{"compound": "transition state in the aqueous oxidation of the Ge-H bond of GeH(GeH3)2-H (a cluster model of germanium) by HO2⁻", "system": "no further explicit waters, etchant at 1 mol/L, one-step oxidation; at this point: Ge-O forms, H-O forms, Ge-H breaks and O-O breaks", "method": "ωB97M-V/SMD//B3LYP-D4", "remark": "probably too high, as this functional overestimates saddles with a long O-O bond", "Wiberg bond index of the Ge–H bond to the leaving group": 0.60, "IAO net charge q(Ge) of the central atom [e]": 0.11, "IAO partial charge of the leaving hydrogen atom [e]": 0.11, "Wiberg bond order of the Ge–O bond being formed": 0.21}
{"compound": "Na single atom on pristine 1H-phase NbS2 monolayer, free-standing", "system": "where it lands, in a periodic sheet of 48 atoms", "method": "rev-vdW-DF2", "Φ (atom side) [eV]": 5.09}